Simulation summary

| Compound | System | Method | Remark | Result |
|---|---|---|---|---|
| (101)-oriented α-cristobalite SiO₂ with 4.9 single surface silanol groups per square nanometer | etch step (*O)3Si(OCH3) + HCl(g) → (*O)3SiCl + CH3OH(g) (HCl replacing OCH3), 1.63 nm² cell | HSE06-D3(BJ)//r2SCAN+rVV10 with a ωB97M-V cluster correction | r2SCAN+rVV10 missed its lab check on barriers | intrinsic activation barrier (referenced to the adsorbed reactants) 1.16 eV; ETS (relative to separated reactants) 0.76 eV; reverse activation barrier with respect to the adsorbed final state 0.81 eV |
| otherwise H-covered Si(001)-2×1 with rebonded SB steps | reaction Si2H6(g) → Si2H5* + H* (dissociative adsorption; Si2H5 goes to the Ge atom and H to the Si atom) at two neighbouring rebonded atoms at a step's foot (bare Si and bare Ge), 4.73 nm² cell | RPBE//r2SCAN+rVV10 | r2SCAN+rVV10 missed its lab check on barriers | transition-state energy relative to the adsorbed state -0.04 eV; TS energy vs. separated reactants -0.03 eV; activation energy of the reverse reaction 1.68 eV; overall activation energy, largest rise from any state to a later one 0.01 eV |
| Si(111), with one H on each top Si atom | etch step (*Si)GeHF2 → *SiF + GeHF(g) (GeHF leaving), 1.15 nm² cell | HSE06-D3(BJ)//r2SCAN+rVV10 | r2SCAN+rVV10 missed its lab check on barriers | reaction barrier 1.40 eV |
| non-crystalline Si₃N₄ with 4.3 surface NH₂ and 4.3 surface NH per square nanometer | reaction [C5H7O2]* + Hf(OtBu)4 → OtBu* + [C5H7O2]Hf(OtBu)3 (Hf(OtBu)4 = tetrakis(tert-butoxo)hafnium) at a full inhibitor layer of acetylacetone (enol) (bound by Hacac + NH2* → C5H7O2* + NH3; 3.4 per nm²), 1.16 nm² cell | HSE06-D3(BJ)//r2SCAN+rVV10 | not checked against measurements; crowded by its periodic images; from a constrained structure, not a true saddle; its edge-sharing tetrahedra may be unusually reactive; one patch of a glass that a learned potential made; the slab has a lower form | ΔE‡ (from the adsorbed state) 7.54 eV |